Calculated properties

crystal, case, functional, "ionization energy of occupied level 1, counted from the highest, degenerate levels grouped [eV]", "ionization energy of occupied level 2, counted from the highest, degenerate levels grouped [eV]", "ionization energy of occupied level 3, counted from the highest, degenerate levels grouped [eV]", "ionization energy of occupied level 4, counted from the highest, degenerate levels grouped [eV]", "ionization energy of occupied level 5, counted from the highest, degenerate levels grouped [eV]", "ionization energy of occupied level 6, counted from the highest, degenerate levels grouped [eV]"
gaseous GeCl3(dmp), name: trichloro(3-dimethylaminopropyl)germane, G0W0@ωB97X-D3(BJ)//ωB97X-D3(BJ), 9.3, 11.0, 11.6, 11.9, 12.6, 13.0